Au2GePSb in Amm2, No. 38 | DFT (PBEsol) | density of electronic states g(E) within roughly 0.2 eV on either side of the Fermi level 0.384 states/eV per atom
NiWF6 in R-3 | PW91 (remark: doubtful) | density of electronic states g(E) within roughly 0.2 eV on either side of the Fermi level 1.015 states/eV per atom